1. the reaction CCHCHCHCHC* → CCHCHCCHC* + H* on Al/Ru-terminated RuAl(110): harmonic transition-state theory on RPBE//rev-vdW-DF2 log10 of the forward rate constant in s⁻¹ (200 °C) 5.6, log10 of the forward rate constant in s⁻¹ (300 °C) 7.0, log10 of the forward rate constant in s⁻¹ (400 °C) 7.9, log10 of the backward rate constant in s⁻¹ (300 °C, per site at unit coverages) 7.8